Relaxed structures from a DFT study of As substituting for Si at the coincidence interface of B20 CoSi(001) with Ti(0001)

They can include metastable forms and reference structures, such as a clean host or a free molecule. Learned potentials proposed many of the starting structures, and made any amorphous part.

A periodic cell (AsCo72Si71Ti60), relaxed in r2SCAN with the first 39 atoms held:
204
Lattice="8.7644 0 0 -4.3822 13.1466 0 -0.5568 0.8516 22.4265" pbc="T T T"
Ti 0.111 4.222 18.52
Ti 4.551 6.603 18.522
Ti 4.428 11.947 18.452
Ti 4.497 1.356 18.684
Ti 0.084 9.249 18.672
Ti 2.911 4.484 18.986
Ti -1.334 6.698 18.956
Ti -2.708 9.281 19.018
Ti 7.466 1.507 19.138
Ti 1.796 1.921 19.108
Ti 3.014 9.566 19.143
Ti 6.134 4.07 19.152
Ti 1.827 7.018 19.178
Ti 1.752 12.111 19.162
Ti -1.797 12.254 19.228
Si -0.18 3.221 20.836
Si 4.22 3.202 20.804
Co 0.727 5.451 20.755
Co 5.112 5.558 20.763
Si 4.209 7.787 20.784
Co 0.681 0.978 20.904
Co 5.21 1.097 20.881
Si -0.12 7.792 20.871
Co 0.829 9.996 20.851
Co 5.079 10.062 20.914
Si 4.046 12.08 20.899
Si -0.081 12.095 21.037
Si 2.914 1.052 21.503
Si -1.48 5.448 21.462
Si 2.891 5.506 21.492
Si -1.456 9.915 21.501
Co 2.01 3.299 21.65
Co -2.36 7.752 21.628
Co 6.377 3.297 21.727
Co 2.012 7.764 21.725
Si 7.277 1.048 21.767
Si 2.903 9.891 21.763
Co -2.349 12.098 21.817
Co 1.991 12.1 21.922
Co 0.376 5.916 0.528
Co 4.764 5.944 0.514
Co 0.413 1.539 0.604
Co 4.749 1.516 0.56
Si 1.257 3.778 0.566
Si 5.624 3.788 0.573
Si 1.246 8.168 0.648
Si 5.657 8.184 0.616
Co 0.37 10.275 0.668
Co 4.773 10.345 0.683
Si -3.116 12.534 0.714
Si 1.229 12.552 0.732
Si 2.626 1.587 1.421
Co 3.499 3.725 1.444
Si -1.766 5.959 1.354
Si 2.627 5.953 1.396
Si 6.997 1.595 1.455
Co -0.881 3.723 1.461
Co -0.891 8.103 1.493
Co 3.508 8.105 1.517
Si -1.756 10.342 1.489
Si 2.629 10.346 1.547
Co -0.888 12.504 1.556
Co 3.499 12.506 1.586
Co 1.303 4.639 2.736
Co 5.68 4.646 2.728
Co 1.305 0.287 2.826
Co 5.68 0.287 2.828
Si 0.428 2.417 2.825
Si 4.802 2.417 2.818
Si 0.426 6.773 2.787
Si 4.823 6.779 2.795
Co 1.297 9.017 2.803
Co 5.682 9.024 2.795
Si 0.426 11.181 2.879
Si 4.822 11.186 2.89
Si -0.946 4.596 3.599
Si 3.445 4.592 3.603
Si -0.937 8.98 3.642
Si 3.438 0.231 3.683
Si 7.82 0.232 3.698
Co 2.576 2.459 3.692
Co 6.949 2.461 3.697
Co -1.813 6.83 3.656
Co 2.57 6.828 3.659
Si 3.454 8.98 3.659
Co -1.807 11.233 3.731
Co 2.57 11.234 3.744
Co 0.376 5.908 4.926
Co 4.769 5.91 4.936
Co 0.378 1.548 4.997
Co 4.763 1.548 4.996
Si 1.246 3.77 4.996
Si 5.627 3.775 5.007
Si 1.257 8.159 4.995
Si 5.642 8.161 5.008
Co 0.376 10.312 4.999
Co 4.767 10.315 5.01
Si -3.129 12.554 5.076
Si 1.25 12.556 5.072
Si 2.628 5.949 5.78
Si -1.769 5.96 5.792
Si 2.616 1.592 5.867
Si 6.996 1.593 5.872
Co -0.895 3.717 5.867
Co 3.494 3.718 5.87
Co -0.893 8.124 5.851
Co 3.499 8.11 5.85
Si -1.76 10.374 5.866
Si 2.636 10.365 5.864
Co -0.89 12.512 5.938
Co 3.491 12.505 5.948
Co 1.304 4.639 7.115
Co 5.678 4.645 7.144
Si 0.43 6.788 7.118
Co 1.317 9.04 7.129
Co 1.305 0.279 7.222
Co 5.691 0.284 7.225
Si 4.816 6.793 7.182
Co -3.075 9.037 7.152
Si 0.42 2.412 7.257
Si 4.811 2.422 7.268
Si 0.439 11.194 7.257
Si 4.816 11.19 7.303
Si -0.972 4.596 7.975
Si 3.45 4.606 8.004
Co 2.59 6.799 7.966
Co -1.816 6.873 7.995
Si -0.94 8.992 7.991
Si 3.481 8.961 7.993
Co 2.584 2.47 8.104
Co 6.941 2.483 8.146
Co -1.815 11.233 8.133
Co 2.582 11.189 8.133
Si -0.945 13.37 8.104
Si 3.447 13.36 8.107
Co 0.335 5.913 9.197
Co 4.762 5.922 9.322
Si 1.256 8.1 9.262
Co 0.382 10.248 9.347
Co 4.745 1.548 9.446
Co 0.37 1.552 9.43
Si 1.236 3.814 9.42
Co 4.785 10.245 9.437
Si 5.674 8.114 9.521
Si 1.244 12.536 9.506
Si 5.63 3.783 9.616
Si -3.097 12.54 9.673
Si -1.744 5.997 10.104
Co 3.434 7.968 10.134
Si 2.415 5.953 10.167
Co -0.788 8.044 10.201
Si -1.749 10.193 10.222
Si 2.594 1.604 10.278
Si 6.963 1.614 10.311
Co -0.868 3.777 10.287
Co 3.42 3.89 10.254
Co 3.468 12.441 10.306
Co -0.875 12.49 10.342
As 2.563 10.223 10.423
Ti 5.473 5.324 11.938
Ti 0.127 5.626 11.942
Ti 1.397 8.207 11.885
Ti 0.022 0.557 12.039
Ti 4.517 2.702 12.028
Ti 1.396 3.115 12.012
Ti 0.121 10.802 11.995
Ti 4.462 8.387 12.105
Ti -3.054 11.207 12.131
Ti 1.293 13.363 12.066
Ti -1.417 8.533 12.411
Ti 7.351 3.201 12.496
Ti -1.43 13.565 12.528
Ti 2.951 5.863 12.585
Ti 3.018 11.183 12.695
Ti -1.516 6.346 14.17
Ti 7.258 1.1 14.317
Ti 2.955 3.733 14.284
Ti 1.146 6.843 14.318
Ti 2.88 8.979 14.299
Ti -3.17 9.496 14.338
Ti 1.233 1.579 14.36
Ti 5.581 4.15 14.374
Ti -1.421 11.616 14.395
Ti 1.17 12.062 14.445
Ti 0.254 4.237 14.588
Ti 4.651 6.847 14.607
Ti 4.605 1.545 14.708
Ti 0.239 9.474 14.66
Ti -4.105 12.148 14.727
Ti 2.835 5.701 16.38
Ti -1.58 8.258 16.442
Ti 7.214 3.021 16.481
Ti 2.772 10.908 16.468
Ti -1.575 13.549 16.579
Ti 1.865 3.112 16.697
Ti 6.271 5.625 16.685
Ti 0.198 6.171 16.73
Ti 1.849 8.339 16.75
Ti 0.186 0.928 16.802
Ti 4.507 3.503 16.849
Ti 4.49 8.755 16.791
Ti -2.526 10.906 16.786
Ti 1.898 13.566 16.791
Ti 0.109 11.408 16.91

A periodic cell (AsCo72Si71Ti60), relaxed in r2SCAN with the first 39 atoms held:
204
Lattice="8.7644 0 0 -4.3822 13.1466 0 -0.5568 0.8516 22.4265" pbc="T T T"
Ti 0.111 4.222 18.52
Ti 4.551 6.603 18.522
Ti 4.428 11.947 18.452
Ti 4.497 1.356 18.684
Ti 0.084 9.249 18.672
Ti 2.911 4.484 18.986
Ti -1.334 6.698 18.956
Ti -2.708 9.281 19.018
Ti 7.466 1.507 19.138
Ti 1.796 1.921 19.108
Ti 3.014 9.566 19.143
Ti 6.134 4.07 19.152
Ti 1.827 7.018 19.178
Ti 1.752 12.111 19.162
Ti -1.797 12.254 19.228
Si -0.18 3.221 20.836
Si 4.22 3.202 20.804
Co 0.727 5.451 20.755
Co 5.112 5.558 20.763
Si 4.209 7.787 20.784
Co 0.681 0.978 20.904
Co 5.21 1.097 20.881
Si -0.12 7.792 20.871
Co 0.829 9.996 20.851
Co 5.079 10.062 20.914
Si 4.046 12.08 20.899
Si -0.081 12.095 21.037
Si 2.914 1.052 21.503
Si -1.48 5.448 21.462
Si 2.891 5.506 21.492
Si -1.456 9.915 21.501
Co 2.01 3.299 21.65
Co -2.36 7.752 21.628
Co 6.377 3.297 21.727
Co 2.012 7.764 21.725
Si 7.277 1.048 21.767
Si 2.903 9.891 21.763
Co -2.349 12.098 21.817
Co 1.991 12.1 21.922
Co 0.376 5.915 0.529
Co 4.764 5.943 0.515
Co 0.413 1.539 0.605
Co 4.749 1.516 0.56
Si 1.257 3.777 0.567
Si 5.624 3.787 0.574
Si 1.246 8.167 0.648
Si 5.657 8.183 0.616
Co 0.37 10.274 0.668
Co 4.773 10.345 0.682
Si -3.116 12.534 0.713
Si 1.23 12.552 0.731
Si 2.626 1.587 1.422
Co 3.499 3.724 1.446
Si -1.766 5.957 1.355
Si 2.627 5.952 1.397
Si 6.998 1.595 1.456
Co -0.88 3.722 1.463
Co -0.891 8.102 1.492
Co 3.508 8.103 1.516
Si -1.756 10.341 1.488
Si 2.63 10.346 1.546
Co -0.888 12.504 1.555
Co 3.499 12.507 1.585
Co 1.304 4.637 2.738
Co 5.68 4.644 2.73
Co 1.306 0.288 2.825
Co 5.681 0.288 2.828
Si 0.429 2.417 2.828
Si 4.803 2.417 2.821
Si 0.426 6.771 2.787
Si 4.822 6.777 2.796
Co 1.297 9.015 2.801
Co 5.682 9.022 2.793
Si 0.427 11.181 2.876
Si 4.822 11.185 2.888
Si -0.946 4.594 3.601
Si 3.446 4.59 3.606
Si -0.938 8.979 3.639
Si 3.44 0.231 3.681
Si 7.822 0.233 3.699
Co 2.578 2.458 3.696
Co 6.951 2.46 3.701
Co -1.814 6.828 3.657
Co 2.571 6.826 3.66
Si 3.453 8.978 3.659
Co -1.808 11.232 3.726
Co 2.572 11.234 3.741
Co 0.375 5.907 4.925
Co 4.768 5.908 4.938
Co 0.381 1.547 5.002
Co 4.764 1.547 5.001
Si 1.246 3.769 4.999
Si 5.627 3.772 5.012
Si 1.257 8.157 4.992
Si 5.639 8.159 5.008
Co 0.377 10.31 4.994
Co 4.767 10.313 5.005
Si -3.128 12.553 5.074
Si 1.255 12.555 5.068
Si -1.769 5.958 5.792
Si 2.629 5.95 5.783
Co -0.896 8.123 5.845
Si 2.617 1.588 5.872
Si 6.999 1.592 5.877
Co -0.892 3.715 5.876
Co 3.494 3.713 5.881
Co 3.498 8.113 5.855
Si -1.762 10.367 5.858
Si 2.638 10.365 5.86
Co -0.889 12.506 5.922
Co 3.495 12.504 5.948
Co 1.303 4.645 7.116
Co 5.679 4.645 7.147
Si 0.432 6.796 7.113
Co 1.317 9.039 7.119
Si 4.812 6.795 7.184
Co -3.083 9.039 7.154
Si 0.442 11.19 7.244
Co -3.071 13.419 7.228
Co 1.322 13.419 7.223
Si 0.428 2.41 7.269
Si 4.818 2.416 7.276
Si 4.812 11.183 7.301
Si -0.972 4.601 7.979
Si 3.452 4.608 8.011
Co 2.586 6.806 7.965
Co -1.819 6.875 7.989
Si -0.944 8.988 7.981
Si 3.468 8.972 8.015
Co 2.592 2.463 8.124
Co -1.813 11.223 8.121
Co 2.582 11.192 8.128
Si -0.919 13.343 8.07
Si 3.449 13.354 8.118
Co 6.943 2.482 8.156
Co 0.336 5.941 9.191
Co 4.77 5.924 9.319
Si 1.28 8.14 9.274
Co 0.378 10.243 9.328
Co 0.373 1.54 9.438
Co 4.767 1.506 9.441
Si 1.232 3.866 9.401
Co 4.768 10.238 9.448
Si 5.676 8.116 9.52
Si 5.637 3.78 9.637
Si -3.131 12.474 9.636
Si 1.261 12.459 9.558
Si -1.741 6.005 10.097
Co 3.446 7.972 10.14
Si 2.409 5.974 10.17
Co -0.784 8.052 10.198
Si -1.751 10.188 10.217
Si 6.978 1.607 10.319
Co -0.858 3.79 10.287
Co 3.429 3.932 10.266
Si 2.55 10.188 10.308
Co 3.464 12.385 10.332
Co -0.89 12.461 10.332
As 2.623 1.62 10.377
Ti 5.48 5.351 11.939
Ti 0.117 5.657 11.944
Ti 1.412 8.261 11.873
Ti 1.367 3.154 12.025
Ti 0.165 10.798 11.968
Ti -0.002 0.53 12.064
Ti 4.547 2.741 12.075
Ti 4.436 8.427 12.099
Ti -3.042 11.202 12.134
Ti 1.295 13.369 12.074
Ti -1.418 8.534 12.403
Ti 7.358 3.21 12.497
Ti 2.948 5.853 12.583
Ti 3.003 11.16 12.624
Ti -1.403 13.544 12.569
Ti -1.515 6.361 14.178
Ti 7.254 1.113 14.321
Ti 2.954 3.731 14.289
Ti 1.15 6.851 14.314
Ti 2.874 8.995 14.296
Ti -3.171 9.49 14.337
Ti 1.225 1.577 14.352
Ti 5.586 4.159 14.377
Ti -1.423 11.605 14.403
Ti 1.179 12.058 14.44
Ti 0.253 4.244 14.587
Ti 4.643 6.853 14.6
Ti 4.608 1.548 14.716
Ti 0.235 9.473 14.653
Ti -4.12 12.139 14.708
Ti 2.834 5.701 16.379
Ti -1.579 8.263 16.446
Ti 7.215 3.023 16.486
Ti 2.772 10.909 16.475
Ti -1.577 13.549 16.574
Ti 1.864 3.111 16.698
Ti 6.268 5.63 16.686
Ti 0.197 6.173 16.728
Ti 1.845 8.341 16.747
Ti 0.184 0.925 16.799
Ti 4.488 8.753 16.788
Ti -2.531 10.908 16.785
Ti 1.897 13.565 16.79
Ti 4.507 3.504 16.853
Ti 0.108 11.407 16.907

A periodic cell (AsCo72Si71Ti60), relaxed in r2SCAN with the first 39 atoms held:
204
Lattice="8.7644 0 0 -4.3822 13.1466 0 -0.5568 0.8516 22.4265" pbc="T T T"
Ti 0.111 4.222 18.52
Ti 4.551 6.603 18.522
Ti 4.428 11.947 18.452
Ti 4.497 1.356 18.684
Ti 0.084 9.249 18.672
Ti 2.911 4.484 18.986
Ti -1.334 6.698 18.956
Ti -2.708 9.281 19.018
Ti 7.466 1.507 19.138
Ti 1.796 1.921 19.108
Ti 3.014 9.566 19.143
Ti 6.134 4.07 19.152
Ti 1.827 7.018 19.178
Ti 1.752 12.111 19.162
Ti -1.797 12.254 19.228
Si -0.18 3.221 20.836
Si 4.22 3.202 20.804
Co 0.727 5.451 20.755
Co 5.112 5.558 20.763
Si 4.209 7.787 20.784
Co 0.681 0.978 20.904
Co 5.21 1.097 20.881
Si -0.12 7.792 20.871
Co 0.829 9.996 20.851
Co 5.079 10.062 20.914
Si 4.046 12.08 20.899
Si -0.081 12.095 21.037
Si 2.914 1.052 21.503
Si -1.48 5.448 21.462
Si 2.891 5.506 21.492
Si -1.456 9.915 21.501
Co 2.01 3.299 21.65
Co -2.36 7.752 21.628
Co 6.377 3.297 21.727
Co 2.012 7.764 21.725
Si 7.277 1.048 21.767
Si 2.903 9.891 21.763
Co -2.349 12.098 21.817
Co 1.991 12.1 21.922
Co 0.374 5.918 0.53
Co 4.763 5.946 0.516
Co 0.411 1.542 0.605
Co 4.747 1.519 0.56
Si 1.256 3.78 0.568
Si 5.623 3.79 0.574
Si 1.244 8.169 0.649
Si 5.656 8.184 0.617
Co 0.369 10.276 0.668
Co 4.771 10.346 0.682
Si -3.118 12.536 0.712
Si 1.228 12.554 0.73
Si 2.624 1.592 1.421
Co 3.497 3.73 1.447
Si -1.768 5.962 1.357
Si 2.625 5.956 1.399
Si 6.996 1.599 1.456
Co -0.883 3.728 1.464
Co -0.893 8.105 1.495
Co 3.506 8.106 1.519
Si -1.759 10.344 1.489
Si 2.627 10.348 1.547
Co -0.89 12.508 1.554
Co 3.497 12.51 1.584
Co 1.301 4.645 2.74
Co 5.677 4.652 2.731
Co 1.302 0.294 2.823
Co 5.676 0.294 2.825
Si 0.426 2.425 2.826
Si 4.8 2.424 2.82
Si 0.423 6.776 2.792
Si 4.82 6.782 2.801
Co 1.293 9.019 2.804
Co 5.678 9.026 2.796
Si 0.423 11.185 2.875
Si 4.819 11.19 2.887
Si -0.949 4.603 3.603
Si 3.444 4.6 3.609
Si -0.942 8.983 3.642
Si 3.435 0.239 3.679
Si 7.817 0.24 3.695
Co 2.574 2.469 3.694
Co 6.946 2.47 3.698
Co -1.817 6.834 3.664
Co 2.568 6.832 3.666
Si 3.449 8.983 3.661
Co -1.811 11.24 3.726
Co 2.566 11.24 3.739
Co 0.37 5.915 4.935
Co 4.766 5.917 4.947
Co 0.375 1.558 4.997
Co 4.759 1.557 4.996
Si 1.244 3.78 5.002
Si 5.625 3.783 5.015
Si 1.25 8.162 4.996
Si 5.634 8.166 5.012
Co 0.368 10.319 4.993
Co 4.763 10.321 5.004
Si -3.134 12.565 5.07
Si 1.247 12.566 5.065
Si -1.774 5.967 5.806
Si 2.623 5.959 5.791
Si 2.612 1.603 5.867
Si 6.993 1.601 5.871
Co -0.899 3.726 5.872
Co 3.493 3.728 5.882
Co -0.902 8.127 5.855
Co 3.496 8.12 5.863
Si -1.769 10.383 5.859
Si 2.632 10.375 5.855
Co -0.898 12.526 5.926
Co 3.486 12.516 5.938
Co 1.298 4.649 7.125
Si 0.424 6.8 7.132
Co 1.309 9.054 7.114
Co 1.3 0.291 7.217
Co 5.692 0.287 7.219
Co 5.677 4.653 7.165
Si 4.811 6.803 7.202
Co -3.092 9.054 7.155
Si 0.433 11.212 7.234
Si 0.419 2.422 7.262
Si 4.807 2.421 7.271
Si 4.807 11.208 7.293
Si -0.965 4.595 7.98
Si 3.442 4.616 8.018
Co 2.576 6.816 7.972
Co -1.819 6.883 8.027
Si -0.949 9.015 7.972
Si 3.459 8.998 8.01
Co 2.579 2.478 8.111
Co 6.942 2.48 8.148
Co 2.576 11.209 8.115
Co -1.825 11.253 8.114
Si -0.948 13.374 8.098
Si 3.441 13.364 8.109
Co 0.326 5.934 9.219
Co 4.742 5.925 9.335
Si 1.285 8.165 9.269
Co 0.38 10.274 9.305
Co 4.751 1.52 9.444
Co 0.366 1.55 9.431
Si 1.23 3.826 9.44
Co 4.758 10.298 9.445
Si 5.641 8.201 9.458
Si 1.253 12.48 9.538
Si 5.605 3.745 9.587
Si -3.11 12.542 9.671
Co 3.439 8.006 10.128
Si 2.423 5.976 10.168
Co -0.769 8.143 10.19
Si -1.749 10.238 10.208
Si 2.596 1.592 10.271
Si 6.958 1.594 10.318
Co -0.869 3.738 10.3
Co 3.414 3.89 10.27
As -1.729 6.105 10.281
Si 2.535 10.215 10.302
Co 3.453 12.405 10.324
Co -0.883 12.491 10.338
Ti 1.437 8.242 11.871
Ti 0.029 0.538 12.038
Ti 4.542 2.652 12.016
Ti 1.406 3.075 12.018
Ti 5.476 5.234 11.953
Ti 0.215 5.581 11.978
Ti 0.188 10.772 11.959
Ti 4.47 8.398 12.086
Ti -3.054 11.186 12.133
Ti 1.296 13.334 12.073
Ti -1.399 8.554 12.423
Ti 7.379 3.164 12.518
Ti -1.429 13.559 12.522
Ti 2.974 5.872 12.581
Ti 3.013 11.146 12.622
Ti -1.492 6.327 14.18
Ti 7.262 1.089 14.323
Ti 2.972 3.725 14.273
Ti 1.163 6.843 14.32
Ti 2.895 8.977 14.286
Ti -3.162 9.484 14.336
Ti 1.241 1.563 14.365
Ti 5.599 4.119 14.389
Ti -1.412 11.608 14.383
Ti 1.194 12.045 14.443
Ti 0.273 4.228 14.599
Ti 4.669 6.828 14.593
Ti 4.606 1.525 14.711
Ti 0.25 9.47 14.65
Ti -4.112 12.13 14.708
Ti 2.845 5.695 16.375
Ti -1.572 8.252 16.435
Ti 7.224 3.012 16.486
Ti 2.779 10.9 16.472
Ti -1.572 13.539 16.58
Ti 1.873 3.105 16.696
Ti 6.276 5.619 16.687
Ti 0.205 6.169 16.732
Ti 1.853 8.336 16.746
Ti 0.19 0.916 16.799
Ti 4.512 3.493 16.849
Ti 4.496 8.745 16.784
Ti -2.525 10.902 16.781
Ti 1.9 13.558 16.791
Ti 0.112 11.4 16.902

A periodic cell (AsCo72Si71Ti60), relaxed in r2SCAN with the first 39 atoms held:
204
Lattice="8.7644 0 0 -4.3822 13.1466 0 -0.5568 0.8516 22.4265" pbc="T T T"
Ti 0.111 4.222 18.52
Ti 4.551 6.603 18.522
Ti 4.428 11.947 18.452
Ti 4.497 1.356 18.684
Ti 0.084 9.249 18.672
Ti 2.911 4.484 18.986
Ti -1.334 6.698 18.956
Ti -2.708 9.281 19.018
Ti 7.466 1.507 19.138
Ti 1.796 1.921 19.108
Ti 3.014 9.566 19.143
Ti 6.134 4.07 19.152
Ti 1.827 7.018 19.178
Ti 1.752 12.111 19.162
Ti -1.797 12.254 19.228
Si -0.18 3.221 20.836
Si 4.22 3.202 20.804
Co 0.727 5.451 20.755
Co 5.112 5.558 20.763
Si 4.209 7.787 20.784
Co 0.681 0.978 20.904
Co 5.21 1.097 20.881
Si -0.12 7.792 20.871
Co 0.829 9.996 20.851
Co 5.079 10.062 20.914
Si 4.046 12.08 20.899
Si -0.081 12.095 21.037
Si 2.914 1.052 21.503
Si -1.48 5.448 21.462
Si 2.891 5.506 21.492
Si -1.456 9.915 21.501
Co 2.01 3.299 21.65
Co -2.36 7.752 21.628
Co 6.377 3.297 21.727
Co 2.012 7.764 21.725
Si 7.277 1.048 21.767
Si 2.903 9.891 21.763
Co -2.349 12.098 21.817
Co 1.991 12.1 21.922
Co 0.374 5.914 0.528
Co 4.762 5.942 0.514
Co 0.411 1.536 0.604
Co 4.747 1.513 0.56
Si 1.254 3.775 0.565
Si 5.622 3.785 0.572
Si 1.244 8.167 0.648
Si 5.655 8.182 0.616
Co 0.368 10.273 0.668
Co 4.771 10.343 0.683
Si -3.118 12.531 0.714
Si 1.227 12.549 0.732
Si 2.623 1.582 1.421
Co 3.497 3.721 1.443
Si 2.624 5.95 1.395
Si -1.769 5.955 1.353
Si 6.994 1.59 1.455
Co -0.883 3.719 1.46
Co -0.893 8.101 1.492
Co 3.506 8.102 1.517
Si -1.759 10.338 1.489
Si 2.627 10.343 1.548
Co -0.891 12.499 1.556
Co 3.496 12.502 1.586
Co 1.3 4.633 2.734
Co 5.675 4.64 2.726
Co 1.301 0.281 2.827
Co 5.676 0.28 2.829
Si 0.424 2.41 2.825
Si 4.798 2.41 2.818
Si 0.423 6.769 2.785
Si 4.818 6.774 2.794
Co 1.293 9.013 2.803
Co 5.677 9.02 2.795
Si 0.422 11.176 2.881
Si 4.818 11.181 2.893
Si -0.951 4.588 3.595
Si 3.441 4.585 3.601
Si -0.942 8.975 3.639
Si 3.433 0.222 3.684
Si 7.814 0.223 3.7
Co 2.572 2.45 3.692
Co 6.944 2.452 3.696
Co -1.819 6.824 3.653
Co 2.567 6.823 3.658
Si 3.449 8.974 3.662
Co -1.811 11.227 3.733
Co 2.566 11.227 3.747
Co 0.372 5.9 4.92
Co 4.761 5.903 4.933
Co 0.372 1.537 4.997
Co 4.757 1.537 4.997
Si 1.241 3.762 4.99
Si 5.62 3.765 5.002
Si 1.254 8.152 4.992
Si 5.633 8.154 5.009
Co 0.369 10.305 5.004
Co 4.762 10.308 5.013
Si -3.135 12.545 5.08
Si 1.243 12.545 5.077
Si -1.775 5.947 5.782
Si 2.622 5.943 5.778
Co -0.899 8.111 5.836
Si 2.61 1.579 5.867
Si 6.987 1.581 5.873
Co -0.902 3.707 5.859
Co 3.489 3.706 5.865
Co 3.492 8.107 5.861
Si -1.77 10.362 5.869
Si 2.63 10.358 5.869
Co -0.9 12.499 5.945
Co 3.487 12.494 5.954
Co 1.296 4.63 7.107
Co 5.671 4.634 7.134
Si 0.428 6.78 7.111
Co 1.312 9.027 7.126
Si 0.414 2.403 7.245
Si 4.802 6.779 7.178
Co -3.088 9.027 7.163
Co -3.086 13.416 7.23
Co 1.303 13.413 7.231
Si 4.804 2.405 7.27
Si 0.43 11.184 7.263
Si 4.808 11.179 7.317
Si -0.976 4.586 7.963
Si 3.439 4.591 7.993
Co 2.576 6.793 7.969
Co -1.821 6.853 7.979
Si -0.934 8.96 7.958
Si 3.459 8.962 8.024
Co 2.582 2.454 8.098
Co 6.931 2.476 8.141
Co 2.568 11.184 8.142
Si 3.429 13.349 8.114
Si -0.946 13.358 8.111
Co -1.82 11.216 8.151
Co 0.332 5.908 9.189
Co 4.745 5.89 9.306
Si 1.265 8.109 9.286
Co 0.369 10.216 9.346
Co 0.35 1.563 9.418
Si 1.229 3.808 9.391
Co 4.751 1.523 9.455
Si 5.635 8.058 9.474
Co 4.758 10.229 9.456
Si 5.623 3.765 9.619
Si 1.249 12.464 9.575
Si -3.13 12.581 9.628
Si -1.756 5.962 10.075
Co 3.436 7.946 10.15
Co 3.409 3.871 10.245
Si 2.4 5.931 10.172
Co -0.812 8.002 10.203
Si 2.579 1.611 10.284
Si 6.956 1.609 10.305
Co -0.868 3.772 10.28
As -1.748 10.188 10.334
Si 2.554 10.179 10.314
Co 3.462 12.4 10.329
Co -0.899 12.53 10.354
Ti 5.468 5.353 11.934
Ti 1.424 8.265 11.883
Ti 0.044 0.607 12.003
Ti 4.507 2.725 12.037
Ti 1.4 3.185 11.993
Ti 0.091 5.681 11.95
Ti 0.257 10.832 12.006
Ti 4.454 8.426 12.1
Ti 1.316 13.394 12.092
Ti -3.041 11.262 12.161
Ti 7.353 3.222 12.488
Ti -1.373 8.522 12.452
Ti -1.404 13.584 12.541
Ti 2.949 5.878 12.587
Ti 3.035 11.19 12.616
Ti -1.514 6.353 14.194
Ti 7.279 1.132 14.319
Ti 1.248 1.593 14.347
Ti 2.963 3.745 14.29
Ti 1.146 6.86 14.319
Ti 2.883 9.008 14.289
Ti -3.164 9.509 14.339
Ti 5.585 4.165 14.371
Ti -1.399 11.628 14.395
Ti 1.211 12.073 14.449
Ti 0.263 4.249 14.585
Ti 4.648 6.866 14.6
Ti 4.62 1.554 14.709
Ti 0.25 9.494 14.669
Ti -4.106 12.161 14.704
Ti 2.838 5.707 16.379
Ti -1.574 8.268 16.44
Ti 7.22 3.033 16.481
Ti 2.783 10.915 16.476
Ti -1.569 13.556 16.573
Ti 1.867 3.116 16.695
Ti 6.269 5.634 16.687
Ti 0.202 6.178 16.734
Ti 1.853 8.346 16.747
Ti 0.19 0.93 16.793
Ti 4.495 8.759 16.788
Ti -2.522 10.915 16.785
Ti 1.905 13.575 16.792
Ti 4.51 3.507 16.851
Ti 0.115 11.415 16.909
